Task: estimate the optB88-vdW result for the (001) surface of orthorhombic strontium hydride (14.4-Å-thick slab) (remark: doubtful: it includes the strain energy of another functional's geometry).
Answer: surface formation energy 0.7 J/m^2

Task: estimate the PET-OMat-S+D3(BJ) (machine-learned potential) result for a two-dimensional structure of Bi2Sb2SeTe5 (space group Pm, #6) (2 monolayers).
Answer: cleavage energy 0.4 J/m^2

Q: What does r2SCAN give for Te substituting for Sb in CdSb-type zinc monoantimonide (1 out of 16)?
A: The lattice parameter a is 6.236 Å, the cell length b is 7.744 Å, the c is 8.141 Å, the average nearest-neighbor distance at the 5-coordinate dopant site is 2.857 Å and the relative variation of the volume per atom is 0.504 %.

Q: What does GLLB-SC give for a two-dimensional structure of tin monoxide (space group Pmn21, #31) (2 monolayers)?
A: The electron band mass is 0.46 m_e.

Task: estimate the PBEsol result for SiGe2S6 (space group C2).
Answer: formation energy per atom -0.4 eV per atom

Task: estimate the r2SCAN+rVV10 result for Ga substituting for Sn in SnGe2O6 (space group C2/c, #15) (1 out of 4) (remark: doubtful: it includes the strain energy of another functional's geometry).
Answer: substitution energy 2.0 eV

Q: What does LDA give for the (100) surface of TiNbSi4 (space group Pmma) (7.1 Å film)?
A: The N(E) within ~0.2 eV of E_F is 0.455 states/eV per atom.

Task: estimate the HSE06@PBE result for the (11-20) surface of wurtzite aluminum phosphide (5.8-Å-thick slab).
Answer: ionization potential 6.3 eV

Q: What does MACE-MPA-0 (machine-learned potential) give for a neutral Zn vacancy in MgZnGe2O6 (space group R3, #146) (40-site supercell, all Δμ = 0 relative to the elemental phases)?
A: The defect formation energy is 4.5 eV.

Q: What does PBEsol give for the (10-10) surface of δ′-niobium nitride (10.2-Å-thick slab)?
A: The surface formation energy is 2.6 J/m^2.

Task: estimate the rVV10 result for a neutral Te vacancy (site 4 of 5) in Mo4S2SeTe5 (space group Pm, #6) (supercell size: 24 atoms).
Answer: theoretical energy gap between occupied and unoccupied states 0.000 eV

Q: What does r2SCAN give for Cd2SeSO8 (space group Pm, #6)?
A: The theoretical largest spacing between adjacent energy levels near the Fermi level is 2.839 eV and the theoretical energy gap between occupied and unoccupied states is 2.839 eV.